[ωB97M-V/SMD//B3LYP-D4 with no outer waters] [WOCl(OH)₃(H₂O)]⁻(aq), distorted octahedral, S = 1/2: HOMO energy = -7.505 eV, LUMO energy (may be a diffuse state) = 0.738 eV, continuum solvation energy = -299.3 kJ/mol, dipole moment (about the center of mass) = 7.55 D
[ωB97M-V/SMD//B3LYP-D4 with no outer waters] [Fe(C₂H₄NO₂)₂(H₂O)₂] in water, octahedral, quintet, ligand bound by 2 amine N and 2 carboxyl O; ligand, in any protonation state: glycinate: HOMO energy = -8.101 eV, LUMO energy (may be a diffuse state) = 0.645 eV, continuum solvation energy = -263.3 kJ/mol, dipole moment = 20.44 D
[ωB97M-V/SMD//B3LYP-D4 with no outer waters] aqueous [WO2(C2H2O3)(OH)]⁻, distorted square pyramidal, singlet, ligand bound by 1 alcohol O and 1 carboxyl O; ligand, in any protonation state: glycolate: HOMO energy = -10.091 eV, LUMO energy (may be a diffuse state) = 0.860 eV, continuum solvation energy = -254.1 kJ/mol, dipole moment (about the center of mass) = 1.25 D
[ωB97M-V/SMD//B3LYP-D4 with no outer waters] [WO(C₂HO₄)(C₂O₄)₂(H₂O)]⁻(aq), pentagonal bipyramidal, singlet, ligand bound by 5 carboxyl O, protonated at carboxyl O; ligand, in any protonation state: oxalate: HOMO energy = -10.422 eV, LUMO energy (may be a diffuse state) = -0.679 eV, continuum solvation energy = -260.5 kJ/mol, dipole moment (about the center of mass) = 11.03 D
[ωB97M-V/SMD//B3LYP-D4 with no outer waters] aqueous [Fe(C2HO4)(H2O)4]⁺, octahedral, quintet, ligand bound by 2 carboxyl O, protonated at carboxyl O; ligand, in any protonation state: oxalate: HOMO energy = -8.840 eV, LUMO energy (may be a diffuse state) = 0.439 eV, continuum solvation energy = -398.2 kJ/mol, dipole moment (about the center of mass) = 17.70 D